r²SCAN+rVV10 run on NbOI2 (space group C2, monoclinic) finished: first-neighbor distance r(Nb–O) = 1.83 Å, first-neighbor distance r(Nb–I) = 2.77 Å
r2SCAN run on Y4TiSi2O9F6 (space group Cmcm, orthorhombic) finished: root-mean-square displacement of Y along one axis at 298 K = 0.067 Å, root-mean-square displacement of Ti along one axis at 298 K = 0.064 Å, root-mean-square displacement of Si along one axis at 298 K = 0.062 Å, root-mean-square displacement of O along one axis at 298 K = 0.078 Å, root-mean-square displacement of F along one axis at 298 K = 0.106 Å